DFT results

Al3Y in P6_3/mmc, substitutional Y on the Al sublattice paired with a single Al vacancy | GGA-PBEsol (remark: not checked against measurements) | binding energy (positive if they attract) (Al vacancy and Y on Al's site): 0.97 eV
Ni(CO)3 on the Al/Ni-terminated (110) surface of NiAl at an initial Al(CH3) coverage of 5.3 nm⁻², surface cell area 0.94 nm² | rev-vdW-DF2 | net Bader charge on the adsorbate: -0.96 e | work function change on adsorption: 0.36 eV | highest harmonic wavenumber of the adsorbate: 1981 cm-1
nitrogen vacancy near the Al2O3/GaN(0001) interface, 6.2 Å into the GaN from interface 2, the N face, (000-1), of GaN against Al2O3, total charge +2, reaction: H in the N vacancy → the vacancy + H on a nearby anion | r2SCAN + transition-state theory with a kT/h prefactor (remark: one path at one site in one model; not checked against measurements) | log10 of the zero-point-corrected forward rate per second (at 125 °C): -15.5 | log10 of the zero-point-corrected forward rate per second (at 400 °C): -3.7
(112) twin grain boundary of β-Ga2O3 | r²SCAN (remark: not checked against measurements) | work of separation to the crystal's plain, relaxed faces: 2.04 J/m² | work of cleaving the perfect crystal on the boundary's planes: 3.44 J/m²
tmm ligand loss from Ru(tmm)(CO)3* to give Ru(CO)3* and tmm* on Ru(10-15), tmm: trimethylenemethane | RPBE//rev-vdW-DF2 (remark: an earlier saddle may be higher; it probably has a faster way to split; no saddle was found on the path) | energy of the proposed path's top above the adsorbed reactant: 0.19 eV | energy of the proposed path's top relative to the gas-phase reactant: -2.05 eV
conversion of surface-bound cyclo[C(CH2)CHCHCHCH] to cyclo[C(CH)CHCHCHCH] by O adatoms, with OH* as co-product, on Ir(111) | harmonic transition-state theory on r2SCAN+rVV10//rev-vdW-DF2 (remark: the same calculation in rev-vdW-DF2 missed its lab check on barriers) | log10 of the forward rate constant in s⁻¹ (200 °C, per site at unit coverages): -3.0 | log10 of the forward rate constant in s⁻¹ (300 °C, per site at unit coverages): -0.2 | log10 of the forward rate constant in s⁻¹ (400 °C, per site at unit coverages): 1.8 | log10 of the backward rate constant in s⁻¹ (300 °C, per site at unit coverages): 6.9
capacitor stack at 0 V (film: wurtzite GaN (0001), both electrodes: B-terminated TiB2 (0001)), idealized single-domain stack with sharp interfaces, film of 8 cation planes, its in-plane lattice imposed on TiB2 (AlB2 prototype) | r2SCAN+rVV10 (remark: the same calculation in HSE06 missed its lab check; the electrode is strained by up to 5.2%; carriers spilled into the film in r2SCAN+rVV10, so barriers and fields reflect a pinned band edge, not the interface; in GaN, electron barriers came out too high and hole barriers too low) | electron barrier (interface that the polarization points away from): -0.09 eV | electron barrier (interface that the polarization points toward): 1.35 eV | hole barrier (interface that the polarization points away from): 2.37 eV | hole barrier (interface that the polarization points toward): 0.93 eV
reaction Mo((CH3)3CN)2(N(CH3)2)2* → Mo((CH3)3CN)2(N(CH3)2)* + N(CH3)2* on Mo(110) precovered with 3.4 C2H5 per nm², surface cell area 1.75 nm² | RPBE//rev-vdW-DF2 (remark: the layer rearranges into a higher form than its reference, and a lower one may exist; the barrier may be too high, as the path starts above the reactants' lowest state; the reactant is unbound in this method, so this means little; the top lies below the separated reactants or products) | activation barrier from the adsorbed reactant: -0.31 eV
wz-AlN with a cation-site Gd concentration of 41.7%, no applied stress, one SQS realization with cell contents Al28Gd20N48, uniformly poled (one domain) | HSE (remark: not checked against measurements) | elastic constant C11: 213 GPa | elastic constant C12: 114 GPa | elastic constant C13: 115 GPa | elastic constant C33: 199 GPa | elastic constant C44: 63 GPa
O vacancy near the interface of monoclinic-phase HfO2(001) on an amorphous SiO2 layer, depth 0.7 Å into m-HfO2 measured from interface 1, 2 Hf neighbours | HSE (remark: one site in one model; this method missed its lab check) | isotropic Hf-177 hyperfine coupling of the atom with the most spin (charge state +1): 333.8 MHz
low-density amorphous InGaZnO4 (5.53 g/cm³), Ga atom (bonded to 4 O; 3.58 Å from the defect) at interstitial H (charge -1; as H on metal; nearest metals Zn at 1.7 Å, In at 1.9 Å, Zn at 2.9 Å, In at 2.9 Å and In at 3.4 Å) | r²SCAN (remark: such values missed their lab check; a learned potential made the glass; usually not the lowest form at this charge) | quadrupole coupling C_Q of ⁷¹Ga: 5.0 MHz | field-gradient asymmetry η: 0.88
the reaction Ni(EtCp)2(g) + 3 Al(N(CH3)2)3(g) → NiAl3(s) + 2 cyclo[C(CHCH3)CHCHCHCH](g) + 9 CH3NCH2(g) + 11/2 H2(g) | r2SCAN+rVV10//rev-vdW-DF2 (remark: this method missed its lab check, putting depositions too far uphill) | electronic reaction energy: 14.69 eV | reaction free energy with each gas at 1 bar (200 °C): 3.89 eV | reaction free energy with each gas at 1 bar (300 °C): 2.03 eV | reaction free energy with each gas at 1 bar (400 °C): 0.15 eV
gas-phase reaction InMe2(NHiPr) → InHMe2 + HN=CMe2 | transition-state theory on ωB97M(2)//PBE0-D3(BJ) (remark: not checked against measurements) | log10 of the high-pressure rate constant in s⁻¹ (200 °C): -1.0 | log10 of the high-pressure rate constant in s⁻¹ (300 °C): 1.5 | log10 of the high-pressure rate constant in s⁻¹ (400 °C): 3.3
a free-standing (110) film of 8 cation layers cut from monoclinic (P21/c) ZrO2, with 3 HF taken up on each face per 39 Å² cell | r2SCAN+rVV10 (remark: not checked against measurements) | mean bond length of OH bound to 3 cations (at the surface): 2.29 Å | mean Bader charge of OH bound to 3 cations (at the surface): -0.69 e | mean bond length of H2O bound to 1 cation (at the surface): 2.23 Å | mean Bader charge of H2O bound to 1 cation (at the surface): 0.05 e
5-layer stack of WSe2 in AbA BcB CbC BcB CaC stacking, stacking order: bottom → top, anions: uppercase | r2SCAN+rVV10 (remark: not checked against measurements) | valence band maximum relative to the vacuum above (at Γ): -5.116 eV | share of the valence band maximum on layer 1 from the bottom: 4 % | share of the valence band maximum on layer 2 from the bottom: 22 % | share of the valence band maximum on layer 3 from the bottom: 37 % | share of the valence band maximum on layer 4 from the bottom: 29 % | share of the valence band maximum on layer 5 from the bottom: 8 %
7.6×10²⁰ cm⁻³ Sb-doped SiC (polytype 3C, F-43m, C-site dopant fraction 1.56%), periodically repeated neutral dopants, lattice constants fixed at the undoped r2SCAN values, no SOC | TASK on r2SCAN geometries (remark: not checked against measurements; the valence band edge is ill-defined) | calculated mean energy of the impurity band in the gap (above the valence band edge): 0.22 eV | calculated bottom of the impurity band in the gap (above the valence band edge): 0.02 eV | calculated top of the impurity band in the gap (above the valence band edge): 0.37 eV | filling of the impurity band in the gap: 100 % | share on Sb of the impurity band in the gap: 27 % | share on Sb's neighbors of the impurity band in the gap: 10 %